Calculated properties

formula  case  functional  remark  free-surface segregation energy from a substitutional site in bulk RuAl (negative if bound), solute on the RuAl fracture surface [eV]
Mo substituting for Al at the coincidence interface of RuAl(110) with Ta-terminated WC-type TaN(0001)  one solute atom per 1.51 nm², matched at 6:10 surface cells, rotated by 24.7°, TaN strained by 1.6% and -0.5%  DFT-r2SCAN  not checked against measurements; an idealized interface, with no sites tried inside the TaN; its electronic state is unsure; the host has moments that may be an artifact; the conductor would break within itself first  -0.13